First-principles data

## Na2GeO3 (Cmc21), at 600 K
DFT (r2SCAN) results
κL along a: 2.3 W/(m K)
lattice thermal conductivity along [010]: 2.4 W/(m K)
lattice thermal conductivity κl in the c direction: 3.0 W/(m K)

## YPaSe4 (C2/m), at 600 K
r2SCAN+rVV10 results
κL along a: 1.5 W/(m K)
lattice thermal conductivity along [010]: 4.3 W/(m K)
lattice thermal conductivity κl in the c direction: 3.8 W/(m K)

## GeSi64 (P-43m), at 600 K
DFT (r2SCAN) results
remark: metallic, and in good metals electrons carry most of the heat; the lattice part leaves out scattering by electrons, so may be too high
κL: 6.1 W/(m K)
isotopically pure κph: 6.1 W/(m K)
lattice contribution to the thermal conductivity with 100 nm grains: 5.2 W/(m K)
lattice component of thermal diffusivity: 3.1 mm²/s
isochoric heat capacity Cv: 1.95 MJ/(m³ K)
Cv-weighted anharmonic phonon linewidth as % of frequency: 1.7

## rhombohedral BCAO (BaCo2(AsO4)2) (R-3, no. 148), 600 K
r2SCAN+U results
κL along a: 1.9 W/(m K)
lattice thermal conductivity along [010]: 1.9 W/(m K)
lattice thermal conductivity κl in the c direction: 1.1 W/(m K)